We ran r2SCAN meta-GGA on the L21 Co2MnAl (210) surface and found that its surface energy σ is 2.41 J/m^2.
We ran r2SCAN meta-GGA on the Li2TaO3 (001) surface (space group Immm, no. 71) and found that its surface energy σ is 1.05 J/m^2.
When the Ta8B11 (001) surface (space group Imm2, no. 44) is calculated with r2SCAN meta-GGA, the surface energy σ is 3.94 J/m^2.
When the GdScO3 (121) surface (space group Pnma, no. 62) is calculated with r²SCAN+rVV10, the surface energy σ is 1.56 J/m^2.